Compound, Space group, Method, Result
CeCu2F8Rb, No. 97, DFT-HSE06, calculated least direct gap 1.88 eV
glaserite-type HoK3O8V2, -, DFT-r2SCAN, bulk over shear modulus 1.87; longitudinal sound speed 4.78 km/s; transverse sound speed 2.67 km/s; mean sound speed 2.97 km/s; Debye temperature 350 K; minimum lattice thermal conductivity 0.88 W/(m K)
MgZrPt2Sb2, I-42d, r2SCAN+SOC, r2SCAN gap with the coupling 0.22 eV
LaNb3O9, No. 11, DFT-r2SCAN, shear modulus 78.3 GPa; Young's modulus 196 GPa; Poisson ratio 0.25; density 5.46 g/cm³; hydrostatic bulk modulus 132 GPa; universal anisotropy index 0.69
As4La2Rh3V, No. 115, DFT-r2SCAN, states at the Fermi level per eV per atom of its element (La 5d) 0.35; states at the Fermi level per eV per atom of its element (La 4f) 0.072; states at the Fermi level per eV per atom of its element (V 3d) 0.76; states at the Fermi level per eV per atom of its element (Rh 4d) 0.37; states at the Fermi level per eV per atom of its element (As 4s) 0.031; states at the Fermi level per eV per atom of its element (As 4p) 0.20
AuCuN2Ti4, No. 187, DFT-r2SCAN, colour CIELAB (L*) 77; colour CIELAB (a*) -1; colour CIELAB (b*) 1; colour CIELAB (C*) 2
CaY2GaO, P4/mmm, DFT-r2SCAN, colour CIELAB (L*) 79; colour CIELAB (a*) -3; colour CIELAB (b*) 4; colour CIELAB (C*) 5
Al2BiLa5, No. 140, DFT-r2SCAN, "electrons per atom (filled shells, La 5d) 2.2; band centre from the Fermi level (filled shells, La 5d) -1.32 eV; electrons per atom (filled shells, La 4f) 0.1; band centre from the Fermi level (filled shells, La 4f) -0.99 eV; electrons per atom (filled shells, Al 3p) 2.1; band centre from the Fermi level (filled shells, Al 3p) -1.20 eV"